Computed values

Within MS-B86bl, Al2MoNbTi in P-1 (remark: doubtful: it includes the strain energy of another functional's geometry) is found to have a ΔE_mix vs. C2/m Ti2MoAl2 and C2/m Nb2MoAl2 of 1.846 meV atom⁻¹.